Simulation summary

Within TASK, Cd_In in β-indium(II) selenide (1 out of 16) (remark: doubtful: the moment doesn't fit the electron count, so bands are partly filled on this k-mesh) is found to have a net spin magnetisation per cell of 0.556 Bohr magnetons and a largest on-site spin moment of 0.038 Bohr magnetons.
Within PBEsol, At_i^0 in AtCoO6Ra in P312 (27-site supercell) (remark: doubtful: the moment doesn't fit the electron count, so bands are partly filled on this k-mesh) is found to have a net spin magnetisation per cell of 0.626 Bohr magnetons and a largest on-site spin moment of 0.078 Bohr magnetons.
Within PBEsol, Ba_Ac in AcI6Na2Rb in R3 (1 out of 4) is found to have a net spin magnetisation per cell of 1 Bohr magnetons and a largest on-site spin moment of 0.167 Bohr magnetons.
Sr_Pb in beta-plumbic oxide in P42/mnm (1 out of 8) was studied in AM05, where its net spin magnetisation per cell equals 1.999 Bohr magnetons and its largest on-site spin moment equals 0.445 Bohr magnetons.